Q: What does vdW-DF-cx give for Cs$_4$F$_3$Br in Pmmm, orthorhombic?
A: The formation energy per atom is -2.7 eV atom⁻¹.

Task: estimate the MS1 result for TiMo$_5$Ir$_2$ in P$\bar{4}$m2, tetragonal (remark: doubtful: it includes the strain energy of another functional's geometry).
Answer: formation energy per atom -0.2 eV atom⁻¹

Q: What does vdW-DF2 give for NbCu3 in Fm-3m (remark: doubtful: it includes the strain energy of another functional's geometry)?
A: The formation energy per atom is 0.2 eV atom⁻¹.

Task: estimate the RPA@r²SCAN result for ZnGeIn$_2$O$_5$ in P3m1, trigonal.
Answer: formation energy per atom -1.4 eV atom⁻¹

Task: estimate the BLYP result for La3RhCd3Sn2 in P-62m (remark: doubtful: it includes the strain energy of another functional's geometry).
Answer: formation energy per atom -0.6 eV atom⁻¹

Q: What does MACE-MPA-0 (machine-learned potential) give for TaNb$_2$Mn$_3$ in I4/mmm, tetragonal (I4/mmm configuration, 56% heteroatomic pairs)?
A: The formation energy per atom is -0.2 eV atom⁻¹.

Task: estimate the BEEF-vdW result for TiVNiSi3 in Amm2.
Answer: formation energy per atom -0.4 eV atom⁻¹

Task: estimate the r²SCAN result for Hf4CoNi3Si4 in Pm.
Answer: formation energy per atom -0.9 eV atom⁻¹

Task: estimate the rev-vdW-DF2 result for WMo$_3$S$_2$Se$_6$ in P3m1, trigonal.
Answer: formation energy per atom -0.7 eV atom⁻¹

Q: What does PBEsol give for Ca2BiTaO6 in Amm2?
A: The formation energy per atom is -2.5 eV atom⁻¹.

Task: estimate the PET-OMat-S (machine-learned potential) result for SrInCuS$_2$Se in Cmcm, orthorhombic.
Answer: formation energy per atom -0.9 eV atom⁻¹

Task: estimate the PBEsol result for Sr$_3$MgO$_4$ in Pm$\bar{3}$m, cubic.
Answer: formation energy per atom -2.6 eV atom⁻¹